DFT results

Compound  Space group  Case  measured  Theory  Calculated minimum direct band gap [eV]
Ga2PAs(11-20)  P3m1, trigonal  5.9 Å thin film  GaP0.5As0.5 (alloy, F-43m): smallest direct gap 2.04 eV (polycrystal, 1e+17 carriers per cm³, 300 K, electroreflectance)  HSE06@PBE  1.575